Calculated properties

| formula | space group | theory | result |
|---|---|---|---|
| Al₂SSe₂ | C2/m | PET-MAD-S 1.6 (machine-learned potential) | isotropic shear modulus μ (Hill approximation) 35.21 GPa; Young's modulus E in the Hill approximation 86.75 GPa; Hill-averaged Poisson ratio 0.232; polycrystalline longitudinal sound velocity 5.042 km s⁻¹; transverse elastic wave velocity in the polycrystal 2.979 km s⁻¹; Debye temperature from elastic wave velocities 359.5 K |
| lithium silver aluminum fluoride (LiAg₂AlF₆) | Fm3̄m | PET-MAD-S 1.6 (machine-learned potential) | isotropic shear modulus μ (Hill approximation) 32.39 GPa; Young's modulus E in the Hill approximation 85.48 GPa; elastic stiffness constant C11 110.4 GPa; elastic stiffness constant C12 63.17 GPa; elastic stiffness constant C44 40.06 GPa; Hill-averaged Poisson ratio 0.319 |
| silver indium fluoride (Ag₅InF₈) | C2/m | r2SCAN | isotropic shear modulus μ (Hill approximation) 7.24 GPa; Young's modulus E in the Hill approximation 20.65 GPa; Hill-averaged Poisson ratio 0.426; polycrystalline longitudinal sound velocity 3.033 km s⁻¹; transverse elastic wave velocity in the polycrystal 1.089 km s⁻¹ |
| ZrPt₂S₃Se₃ | Cm | rVV10 | isotropic shear modulus μ (Hill approximation) 22.68 GPa; Young's modulus E in the Hill approximation 57.52 GPa; Hill-averaged Poisson ratio 0.268 |
| barium ruthenium silver carbide (Ba₂RuAgC) | P4/mmm | PBEsol | isotropic shear modulus μ (Hill approximation) 22.54 GPa; Young's modulus E in the Hill approximation 59.70 GPa; elastic stiffness constant C11 92.78 GPa; elastic stiffness constant C12 17.52 GPa; elastic stiffness constant C13 26.57 GPa; elastic stiffness constant C33 227.1 GPa |
| SrYGa intermetallic | I4/mmm | PET-OMAD-S (machine-learned potential) | isotropic shear modulus μ (Hill approximation) 17.24 GPa; Young's modulus E in the Hill approximation 44.09 GPa; elastic stiffness constant C11 59.63 GPa; elastic stiffness constant C12 11.72 GPa; elastic stiffness constant C13 24.49 GPa; elastic stiffness constant C33 59.72 GPa |
| sodium bismuth sulfide (NaBiS₂) | Pm | PBEsol | isotropic shear modulus μ (Hill approximation) 19.18 GPa; Young's modulus E in the Hill approximation 49.25 GPa; Hill-averaged Poisson ratio 0.284; polycrystalline longitudinal sound velocity 3.474 km s⁻¹; transverse elastic wave velocity in the polycrystal 1.909 km s⁻¹ |
| TiIr₇ intermetallic | Fm3̄m | GFN1-xTB (tight binding) | isotropic shear modulus μ (Hill approximation) 133.4 GPa; Young's modulus E in the Hill approximation 325.1 GPa; elastic stiffness constant C11 331.7 GPa; elastic stiffness constant C12 122.4 GPa; elastic stiffness constant C44 156.9 GPa; Hill-averaged Poisson ratio 0.218 |
| Cu4Zn2Si2SeS7 | Pm | PET-OMAD-S (machine-learned potential) | isotropic shear modulus μ (Hill approximation) 34.97 GPa; Young's modulus E in the Hill approximation 92.22 GPa; highest zone-center phonon frequency of the computed cell 499.7 cm⁻¹; mixing enthalpy with respect to Pmn21 Cu₂ZnSiS₄ and Pmn21 Cu₂ZnSiSe₄ 4.958 meV per atom; Hill-averaged Poisson ratio 0.319; polycrystalline longitudinal sound velocity 5.519 km s⁻¹ |
| tungsten molybdenum titanium carbide (WMoTiC₃) | P6̄ | PET-OMat-S (machine-learned potential) | isotropic shear modulus μ (Hill approximation) 165.6 GPa; Young's modulus E in the Hill approximation 419.3 GPa; elastic stiffness constant C11 502.7 GPa; elastic stiffness constant C12 162.1 GPa; elastic stiffness constant C13 173.3 GPa; elastic stiffness constant C33 694.9 GPa |
| Li2CdGeSe2Te2 | Fmm2 | PBEsol | isotropic shear modulus μ (Hill approximation) 11.76 GPa; Young's modulus E in the Hill approximation 31.41 GPa; Hill-averaged Poisson ratio 0.336; polycrystalline longitudinal sound velocity 3.173 km s⁻¹; transverse elastic wave velocity in the polycrystal 1.579 km s⁻¹ |
| hafnium zirconium carbide (Hf₅ZrC) | Cm | PET-MAD-S 1.6 (machine-learned potential) | isotropic shear modulus μ (Hill approximation) 65.58 GPa; Young's modulus E in the Hill approximation 160.9 GPa; highest zone-center phonon frequency of the computed cell 538.8 cm⁻¹; mixing enthalpy with respect to P3̄1m Hf₆C and P3̄1m Zr₆C -1.411 meV per atom; Hill-averaged Poisson ratio 0.227; polycrystalline longitudinal sound velocity 4.005 km s⁻¹ |
| Ba4As2BrI | R-3m | PBEsol | isotropic shear modulus μ (Hill approximation) 15.09 GPa; Young's modulus E in the Hill approximation 38.23 GPa; elastic stiffness constant C11 51.35 GPa; elastic stiffness constant C12 16.52 GPa; elastic stiffness constant C13 19.07 GPa |
| RbCaCO₃F | P6̄m2 | PBEsol | isotropic shear modulus μ (Hill approximation) 27.09 GPa; Young's modulus E in the Hill approximation 69.98 GPa; elastic stiffness constant C11 96.91 GPa; elastic stiffness constant C12 33.74 GPa; elastic stiffness constant C13 34.04 GPa |
| Hf2Ir | I4/mmm | PET-MAD-S 1.6 (machine-learned potential) | isotropic shear modulus μ (Hill approximation) 49.59 GPa; Young's modulus E in the Hill approximation 133.1 GPa; elastic stiffness constant C11 189.2 GPa; elastic stiffness constant C12 151.7 GPa; elastic stiffness constant C13 111.5 GPa; elastic stiffness constant C33 160.4 GPa |
| HfTi₃Al₂ intermetallic | P3̄m1 | MACE-MPA-0 (machine-learned potential) | isotropic shear modulus μ (Hill approximation) 82.35 GPa; Young's modulus E in the Hill approximation 205.9 GPa; elastic stiffness constant C11 258.6 GPa; elastic stiffness constant C12 96.93 GPa; elastic stiffness constant C13 69.22 GPa; elastic stiffness constant C33 250.3 GPa |